rock-salt AgF (Fm-3m) by LDA (remark: doubtful) => DOS near E$_{F}$ (about ±0.2 eV) 0.259 states/eV per atom
MgY$_{2}$NiCu (Cmmm) by revPBE => DOS near E$_{F}$ (about ±0.2 eV) 0.768 states/eV per atom
V$_{2}$Se$_{5}$ (Cmmm) by PBE (remark: doubtful) => DOS near E$_{F}$ (about ±0.2 eV) 0.491 states/eV per atom, spin polarization near the Fermi level 5.60 %
CuInO$_{2}$ (P4mm) by PBE => DOS near E$_{F}$ (about ±0.2 eV) 0.371 states/eV per atom
AgNi$_{2}$Sn (F-43m) by PBE => DOS near E$_{F}$ (about ±0.2 eV) 0.630 states/eV per atom, average electron speed at the Fermi level 5.643 10⁵ m/s
δ-AuSn (P6$_{3}$/mmc), -1% [11-20] uniaxial strain by PBEsol => DOS near E$_{F}$ (about ±0.2 eV) 0.321 states/eV per atom, average electron speed at the Fermi level 11.41 10⁵ m/s, E(ε) − E(0) 0.037 meV atom⁻¹, axial stress under uniaxial loading (tensile positive) -0.207 GPa
Co$_{5}$Ge$_{2}$Si$_{3}$ (C2/m) by r²SCAN => DOS near E$_{F}$ (about ±0.2 eV) 0.335 states/eV per atom, spin polarization near the Fermi level -3.66 %, maximum atom-resolved spin moment 0.926 μ_B
Sr$_{2}$MgWSe$_{6}$ (I4/m) by PBE (remark: doubtful) => DOS near E$_{F}$ (about ±0.2 eV) 0.283 states/eV per atom